Calculated properties

r2SCAN with a full core hole run on amorphous phase of In-Ga-Zn-O with 4:1:1 cation stoichiometry, O atom (neighbours Ga at 1.87 Å (which has 5 O), In at 2.10 Å (6 O), In at 2.10 Å (5 O); 2.39 Å from the defect) at an O vacancy (charge +2; the missing O was bonded to 3 In and 1 Zn; nearest metals In at 2.4 Å, In at 2.4 Å, In at 2.5 Å, Zn at 2.5 Å and Zn at 3.2 Å), 1 eV line broadening, absolute energy scale set by the measured peak of ZnO (remark: such values missed their lab check; a learned potential made the glass) finished: O K-edge absorption onset at a cross section of 0.25 Mb = 532.08 eV, center of mass of the O K-edge XAS spectrum between 528 and 548 eV = 538.69 eV, oxygen K-edge absorption peak energy (1st of 4 peaks) = 534.1 eV, O K-edge XAS peak position (peak 2 of 4) = 536.5 eV, oxygen K-edge NEXAFS peak position (3rd peak out of 4) = 539.3 eV, O K-edge XANES peak energy (peak 4 of 4) = 546.6 eV
LC-ωPBE-D3(BJ)/SMD//B3LYP-D4 with no outer waters run on conversion of aqueous [Cd(H2O)7]²⁺ to [Cd(C2H4NO2)(H2O)4]⁺ with uptake of one C2H4NO2⁻ and loss of 3 H2O, ligand, in any protonation state: glycinate (remark: the same calculation in ωB97M-V/SMD missed its lab check; the method's mean absolute error on like measurements is 8.8 log units) finished: log K for binding at 25 °C = 15.1